First-principles data

At the r2SCAN level, RuAlO₄ in P2₁/c, No. 14 (remark: doubtful) shows a volume per atom of 9.8 Å³/atom.